At the PET-MAD-S 1.6 (machine-learned potential) level, Ca3NF3 (Pm-3m) shows a volume per atom of 15.7 Å^3/atom.
At the revPBE+D3(BJ) level, orthorhombic ordered Ga0.8Al0.2P (Imm2) (-3.6% biaxial (001) strain at constant perpendicular cell length) shows a directionally averaged hole effective mass (harmonic mean) of 0.256 m₀.
According to WC, monoclinic InVSe4 (indium vanadium selenide) (P21/c) (ISPIN = 1) has an electronic DOS in a window of about ±0.4 eV centered on the Fermi energy of 0.689 states/eV per atom.
At the PBEsol level, a 2D form of BiSb3Te6 (remark: doubtful) shows a directionally averaged hole effective mass (harmonic mean) of 0.611 m₀.